Calculated properties

HSE06 on r²SCAN geometries predicts that an In atom (bonded to 5 O at 2.09 to 2.24 Å) in amorphous InGaZnO<sub>4</sub> quenched at 270 K/ps (defect-free quenched configuration #3) (remark: such values missed their lab check, which had only other elements; a learned potential made the glass) has a quadrupole coupling constant C_Q of ¹¹⁵In of 310 MHz.